Calculated properties

formula & space group & case & method & remark & H$_2$ dissociated-state energy with the fragments next to each other (r2SCAN meta-GGA) [eV] \\
\hline
LiIrAl$_2$ & Fm$\bar{3}$m & (111) face & DFT-r2SCAN & on (111), next to Al, Ir and Li & -0.63 \\